Calculated properties

At the ωB97M-V//ωB97X-D3(BJ) level, the gas-phase dissociation SiH3(NEt2) → SiH3 + NEt2 (remark: not checked against measurements) shows a bond strength (BDE, 0 K) of 3.78 eV.

At the r²SCAN-D4//ωB97X-D3(BJ) level, the gas-phase dissociation MoCp(OMe)2 → Mo(OMe)2 + Cp (remark: not checked against measurements; a ground state's spin is unsure) shows a bond strength (BDE, 0 K) of 3.81 eV.

At the CCSD(T)//ωB97X-D3(BJ) level, the dissociation of IrOI₂ into IrOI and I in the gas phase (remark: not checked against measurements; some of this molecule's thresholds have a large triples correction; includes a large, rough spin-orbit shift; a ground state's spin is unsure) shows a bond strength (BDE, 0 K) of 2.17 eV.